Calculated properties

TiN (Fm3̄m), ordered alloy with Hf substituting for 1 of 8 Ti atoms, neutral Ti7HfN8 cell of symmetry Fm-3m / r²SCAN (remark: good to about 1 Å³) / ΔV per Hf atom vs. the undoped host: 4.9 Å3